wollastonite-1A (CaSiO<sub>3</sub>), C<sub>O</sub> center, 2i position, fractional coordinates 0.27, 0.32, 0.28
functional: r2SCAN with HSE06 band edges
N<sub>unpaired</sub> (q = -2): 0.00